Calculated properties

According to rev-vdW-DF2, silicon diselenide in I4̄2d has a bulk modulus of 26 GPa.
At the PET-OMat-S (machine-learned potential) level, KFeHf2O6 in Amm2 (remark: not the ground state) shows a bulk modulus of 133 GPa.
According to PET-OMat-S (machine-learned potential), RbMgCrBr6 in P312 has a bulk modulus of 14 GPa.
According to PET-OMAD-S (machine-learned potential), AsGaInN in Pmm2 has a bulk modulus of 93 GPa.
According to PET-OMat-S (machine-learned potential), Al₂B₂CrNb₃ in P3m1 (constrained to the Nb₃CrAl₂C₂ lattice) has a bulk modulus of 176 GPa.
At the MACE-MPA-0 (machine-learned potential) level, Fe₃Ti₅ in Cmmm shows a bulk modulus of 159 GPa.
At the DFT (LDA) level, AsNO in I2₁2₁2₁ (constrained to the PNO lattice) shows a bulk modulus of 69 GPa.
At the CHGNet 0.3.0 (machine-learned potential) level, Co₄LuNaO₈ in F4̄3m shows a bulk modulus of 123 GPa.
At the MACE-MPA-0 (machine-learned potential) level, Co₄NiRu in P6̄m2 shows a bulk modulus of 209 GPa.
According to DFT (r2SCAN), CMo₂Zn in R3̄m has a bulk modulus of 184 GPa.
According to hybrid DFT (HSE06), MnAu2 in I4/mmm has a bulk modulus of 116 GPa.
At the MACE-MPA-0 (machine-learned potential) level, LuGeSi in Cmcm (on the lattice of YGeSi) shows a bulk modulus of 59 GPa.
According to DFT (PBEsol), Br₂ClCs₂IPd in Pm has a bulk modulus of 9 GPa.
According to DFT (PBEsol), F₆HfZn in P3̄1c has a bulk modulus of 25 GPa.
According to DFT (r2SCAN), zinc metastannate in R32 has a bulk modulus of 179 GPa.
According to SevenNet-0 (machine-learned potential), MgGa2O4 in Pnma has a bulk modulus of 169 GPa. In experiments on MgGa2O4 (spinel, Fd-3m), the bulk modulus is 192 GPa (derived from measured elastic constants).
According to PET-OMat-S (machine-learned potential), As₂CaTl₂ in P6₃/mmc has a bulk modulus of 35 GPa.
According to DFT (r2SCAN), Mn₄SSe₃ in P4̄3m (remark: not the ground state) has a bulk modulus of 58 GPa.
At the hybrid DFT (HSE06) level, Tl2SCl4Br2 in I4/mmm shows a bulk modulus of 14 GPa.
According to SevenNet-0 (machine-learned potential), Al₃CeCu₂ in P6/mmm has a bulk modulus of 98 GPa.
At the hybrid DFT (HSE06) level, Ba3Mo2O9 in R-3m shows a bulk modulus of 96 GPa.
According to hybrid DFT (HSE06), C₂TaZr in P3̄m1 has a bulk modulus of 291 GPa.
According to MACE-MPA-0+D3(BJ) (machine-learned potential), AgGaSeSO8 in C2/m (C2/m order with 100% unlike pairs) has a bulk modulus of 40 GPa.
At the DFT (r2SCAN) level, PtSbSe in P213 shows a bulk modulus of 108 GPa.
According to B3LYP, silver tantalate in Pm3̄m (constrained to the KTaO₃ lattice) has a bulk modulus of 196 GPa.
At the DFT (r2SCAN) level, potassium hexafluoropalladate(IV) in Fm3̄m shows a bulk modulus of 24 GPa.
According to DFT (PBEsol), Hf₃Sn₂Ta in P3̄m1 (constrained to the Ti₃TaSn₂ lattice) has a bulk modulus of 229 GPa.
According to PET-OMat-S (machine-learned potential), fluorite-type SnO2 in Fm-3m has a bulk modulus of 175 GPa. Experiment gives SnO2 (cassiterite, P42/mnm) a bulk modulus of 218 GPa (isothermal).
According to PET-MAD-S 1.6 (machine-learned potential), AgBa₂F₂LiTe₂ in P4̄m2 has a bulk modulus of 41 GPa.
At the PET-OMat-S (machine-learned potential) level, Mo3GaC2 in P63/mmc shows a bulk modulus of 200 GPa.
At the DFT (r2SCAN) level, ZrSi2 in P6222 shows a bulk modulus of 136 GPa.
According to rev-vdW-DF2, La2S2Te in R3m has a bulk modulus of 30 GPa.